First-principles data

HSE06 hybrid DFT predicts that O interstitial in amorphous In-Ga-Zn-O (In:Ga:Zn = 3:2:1) (EF at the CBM, referenced to ½O2) (remark: a learned potential made the glass; not checked against measurements, and a related check on crystals missed) has a standard deviation of the formation energy over sites, charge state 0 of 0.22 eV and a standard deviation of the formation energy over sites, charge state -2 of 0.20 eV.
DD-PBE0 gives interstitial H in amorphous In-Ga-Zn oxide (In:Ga:Zn = 3:1:1) (Fermi level at the conduction band minimum, against ½H2) (remark: a learned potential made the glass; not checked against measurements; some of its traps are shallow in r2SCAN, and may ionise in a larger cell) a standard deviation of the formation energy over sites, charge state -1 of 0.34 eV.
r2SCAN meta-GGA gives substitutional hydrogen on an oxygen site, H_O, in amorphous indium gallium zinc oxide (In:Ga:Zn = 1:2:1) (Fermi level at the conduction-band minimum, relative to ½O2 and ½H2) (remark: a learned potential made the glass; not checked against measurements; some of its traps are shallow in r2SCAN, and may ionise in a larger cell) a standard deviation of the formation energy over sites, charge state -1 of 0.53 eV.
HISS predicts that an O vacancy in amorphous Ga-Zn oxide (Ga:Zn = 1:5) (Fermi level at the conduction band minimum, against ½O2) (remark: a learned potential made the glass; not checked against measurements) has a standard deviation of the formation energy over sites, charge state +2 of 0.78 eV and a standard deviation of the formation energy over sites, charge state 0 of 0.35 eV.
HSE06 hybrid DFT predicts that H interstitial in amorphous In-Zn-O (In:Zn = 2:1) (EF at the CBM, referenced to ½H2) (remark: a learned potential made the glass; not checked against measurements) has a standard deviation of the formation energy over sites, charge state +1 of 0.23 eV.
HSE06 hybrid DFT gives interstitial H in amorphous In-Ga-Zn oxide (In:Ga:Zn = 4:2:3) (Fermi level at the conduction band minimum, against ½H2) (remark: a learned potential made the glass; not checked against measurements) a standard deviation of the formation energy over sites, charge state +1 of 0.17 eV and a std. dev. of ΔEf among defect sites (charge state -1, only hydride sites kept at -1) of 0.44 eV.
HISS predicts that interstitial Cl in amorphous In-Ga-Zn oxide (In:Ga:Zn = 2:1:2) (Fermi level at the conduction band minimum, against ½Cl2) (remark: a learned potential made the glass; not checked against measurements) has a standard deviation of the formation energy over sites, charge state -1 of 0.44 eV.
HSE06 hybrid DFT predicts that substitutional hydrogen on an oxygen site, H_O, in amorphous indium tin zinc oxide (In:Sn:Zn = 3:1:2) (Fermi level at the conduction-band minimum, relative to ½O2 and ½H2) (remark: a learned potential made the glass; not checked against measurements) has a standard deviation of the formation energy over sites, charge state +1 of 0.32 eV.
HSE06 (relaxed in HSE06) gives H interstitial in amorphous In-Ga-Zn-O (In:Ga:Zn = 2:1:1) (EF at the CBM, referenced to ½H2) (remark: a learned potential made the glass; not checked against measurements) a standard deviation of the formation energy over sites, charge state +1 of 0.23 eV and a std. dev. of ΔEf among defect sites (charge state -1, only hydride sites kept at -1) of 0.24 eV.
HISS gives an O vacancy that has trapped two H in amorphous Ga–Zn oxide of composition Ga:Zn = 5:1 (Fermi level at the conduction-band minimum, relative to ½O2 and ½H2) (remark: a learned potential made the glass; not checked against measurements) a standard deviation of the formation energy over sites, charge state +2 of 0.68 eV and a standard deviation of the formation energy over sites, charge state 0 of 0.71 eV.
DD-PBE0 gives the N-for-O substitution in amorphous In-Zn oxide with 1 In to every 2 Zn (Fermi level at the conduction-band minimum, relative to ½N2 and ½O2) (remark: a learned potential made the glass; not checked against measurements, and a related check on crystals missed) a standard deviation of the formation energy over sites, charge state +1 of 0.36 eV and a standard deviation of the formation energy over sites, charge state -1 of 0.28 eV.
DD-PBE0 gives nitrogen substituting for oxygen in amorphous InGaZnO4 (Fermi level at the conduction-band minimum, relative to ½N2 and ½O2) (remark: a learned potential made the glass; not checked against measurements, and a related check on crystals missed) a standard deviation of the formation energy over sites, charge state +1 of 0.42 eV and a standard deviation of the formation energy over sites, charge state -1 of 0.21 eV.
DD-PBE0 predicts that F interstitial in amorphous In-Ga-Zn-O (In:Ga:Zn = 2:2:1) (EF at the CBM, referenced to ½F2) (remark: a learned potential made the glass; not checked against measurements) has a standard deviation of the formation energy over sites, charge state -1 of 0.35 eV.
HSE06 hybrid DFT predicts that an O vacancy holding two H in amorphous In-Ga oxide (In:Ga = 2:1) (Fermi level at the conduction band minimum, against ½O2 and ½H2) (remark: a learned potential made the glass; not checked against measurements) has a standard deviation of the formation energy over sites, charge state +2 of 0.41 eV and a standard deviation of the formation energy over sites, charge state 0 of 0.16 eV.
HISS gives O-vacancy defect in a-In-Ga-Zn-O of metal composition In:Ga:Zn = 1:1:2 (atomic) (EF at the CBM, referenced to ½O2) (remark: a learned potential made the glass; not checked against measurements; some of its traps are shallow in r2SCAN, and may ionise in a larger cell) a standard deviation of the formation energy over sites, charge state 0 of 0.43 eV.
r2SCAN meta-GGA predicts that the N-for-O substitution in amorphous In-Ga oxide with 1 In to every 2 Ga (Fermi level at the conduction-band minimum, relative to ½N2 and ½O2) (remark: a learned potential made the glass; not checked against measurements, and a related check on crystals missed; a single hole may be bound too weakly) has a standard deviation of the formation energy over sites, charge state 0 of 0.31 eV.